Au-In compound Au3In (space group Pmmn, no. 59), ε_biax = +1.5% in the (001) plane, all other strains zero by GGA-PBEsol -> lowest optical phonon at the zone centre (negative if imaginary) 42.97 cm⁻¹
TaTiHf4Si4 (space group P4/m) by r²SCAN -> volume 17.1 Å³/atom
SnWSSe3 (space group P3m1, no. 156) by HSE (remark: doubtful) -> theoretical smallest direct gap 1.612 eV
Mg-Au-Al compound Mg4AuAl (space group I422, no. 97) by EAM (force field) (remark: doubtful: it relaxed to a cell whose proportions differ from the given one's by over 8%) -> lowest optical phonon at the zone centre (negative if imaginary) 77.96 cm⁻¹
Ti-Au-Zn compound TiAuZn4 (space group P6/mmm, no. 191) by SevenNet-0 (machine-learned potential) -> volume 15.4 Å³/atom
magnesium mercury zinc selenide Mg2HgZn5Se8 (space group P3m1, no. 156), cell parameters taken from Mg2HgZn5S8 by GW (G0W0@PBEsol) -> theoretical band gap 1.80 eV
scandium hafnium bismuth antimonide Sc2Hf2BiSb (space group I4mm, no. 107) by r²SCAN (remark: without LO-TO splitting) -> top optical phonon 212 cm-1
spinel cadmium indium oxide by DSH -> theoretical band gap 3.53 eV